Simulation summary

| Crystal | Case | Functional | Remark | Reactive chemisorption energy, gas-phase reference (negative = exothermic) [eV] |
|---|---|---|---|---|
| Ta(NMe2)5 adsorbed on bare Si(100), with buckled dimers (p(2×2)) | coverage 0.85 per nm², reacted: split into TaC6H18N3 (on Si) and 2 × C2H6N (on Si), 2 Ta-N bonds opened | rev-vdW-DF2//r2SCAN+rVV10 | the same calculation in r2SCAN+rVV10 missed its lab check; other products may be lower | -3.34 |
| atomic F adsorbed on α-cristobalite SiO2(101) with 4.9 single silanols per nm² | coverage 0.61 per nm², reacted: HF (with H from the surface, unbound) | HSE06-D3//r2SCAN+rVV10 | the same calculation in r2SCAN+rVV10 missed its lab check; other products may be lower | -1.03 |